We ran HSE06 + spin-orbit coupling on the In<sub>0.75</sub>Al<sub>0.25</sub>As<sub>0.3125</sub>P<sub>0.125</sub>Sb<sub>0.5625</sub>/CdMgTe (75% Cd) heterojunction, coherently strained to (110)-oriented MgSe<sub>0.1875</sub>Te<sub>0.8125</sub> and found that its hole barrier from the first layer into the second is 0.546 eV, its calculated first layer's gap is 0.211 eV and its calculated second layer's gap is 1.63 eV.
When the β-Al<sub>0.75</sub>In<sub>0.5</sub>Ga<sub>0.75</sub>O<sub>3</sub>/β-Al<sub>1.25</sub>In<sub>0.25</sub>Ga<sub>0.5</sub>O<sub>3</sub> heterojunction, coherently strained to (−201)-oriented β-Ga<sub>2</sub>O<sub>3</sub> is calculated with a dielectric-dependent hybrid + spin-orbit coupling (remark: this method failed a lab check: barrier for holes), the hole barrier from the first layer into the second is 0.439 eV.
We ran HSE06 + spin-orbit coupling on the MgZnO (25% Mg)/ZnO heterojunction, coherently strained to (10−10)-oriented Mg<sub>0.25</sub>Zn<sub>0.75</sub>O (remark: this method failed a lab check: barrier for holes) and found that its hole barrier from the first layer into the second is -0.233 eV.
When the InAlN (6.25% In)/AlGaN (81.25% Al) heterojunction, coherently strained to (0001)-oriented AlN is calculated with HSE06 + spin-orbit coupling (remark: this method failed a lab check: barrier for holes), the hole barrier from the first layer into the second is 0.114 eV.
We ran a dielectric-dependent hybrid + spin-orbit coupling on the SrHfO<sub>3</sub>/KNb<sub>0.5</sub>Sb<sub>0.5</sub>O<sub>3</sub> heterojunction, coherently strained to (001)-oriented KNbO<sub>3</sub> and found that its hole barrier from the first layer into the second is 0.0365 eV, its calculated first layer's gap is 6.32 eV and its calculated second layer's gap is 4.42 eV.
When SrHfO3/LaScO3 on SrHfO3(001) is calculated with a dielectric-dependent hybrid + spin-orbit coupling, the hole barrier from the first layer into the second is -0.478 eV, the calculated first layer's gap is 6.44 eV and the calculated second layer's gap is 6.13 eV.
When the β-Al<sub>0.25</sub>In<sub>0.5</sub>Ga<sub>1.25</sub>O<sub>3</sub>/β-Al<sub>0.5</sub>In<sub>0.25</sub>Ga<sub>1.25</sub>O<sub>3</sub> heterojunction, coherently strained to (010)-oriented β-Al<sub>0.25</sub>In<sub>0.5</sub>Ga<sub>1.25</sub>O<sub>3</sub> is calculated with a dielectric-dependent hybrid + spin-orbit coupling (remark: this method failed a lab check: barrier for holes), the hole barrier from the first layer into the second is 0.0233 eV.
When the AlN/InAlN (6.25% In) heterojunction, coherently strained to (0001)-oriented Al<sub>0.375</sub>Ga<sub>0.625</sub>N is calculated with HSE06 + spin-orbit coupling (remark: this method failed a lab check: barrier for holes), the hole barrier from the first layer into the second is 0.0367 eV.
When InAs0.375P0.625/Zn0.125Cd0.6875Mg0.1875Se on GaSb(110) is calculated with HSE06 + spin-orbit coupling, the hole barrier from the first layer into the second is 0.764 eV, the calculated first layer's gap is 0.579 eV and the calculated second layer's gap is 1.70 eV.
We ran a dielectric-dependent hybrid + spin-orbit coupling on Sr0.5Pb0.5HfO3/BaSnO3 on PrScO3(001) and found that its hole barrier from the first layer into the second is 1.47 eV, its calculated first layer's gap is 4.15 eV and its calculated second layer's gap is 3.55 eV.
When the In<sub>0.1875</sub>Al<sub>0.625</sub>Ga<sub>0.1875</sub>N/GaN heterojunction, coherently strained to (0001)-oriented Al<sub>0.3125</sub>Ga<sub>0.6875</sub>N is calculated with HSE06 + spin-orbit coupling (remark: this method failed a lab check: barrier for holes), the hole barrier from the first layer into the second is -0.257 eV.
We ran HSE06 + spin-orbit coupling on the ZnTe/Al<sub>0.4375</sub>Ga<sub>0.5625</sub>As<sub>0.3125</sub>Sb<sub>0.6875</sub> heterojunction, coherently strained to (110)-oriented Hg<sub>0.25</sub>Mg<sub>0.75</sub>Se and found that its hole barrier from the first layer into the second is -0.408 eV, its calculated first layer's gap is 2.02 eV and its calculated second layer's gap is 1.16 eV.